| Crystal | Symmetry | System | Theory | Total magnetic moment per atom [μ_B/atom] |
|---|---|---|---|---|
| Hf4CrN5 | I4/m | (001) in-plane biaxial strain of -1% | PBEsol | 0.2 |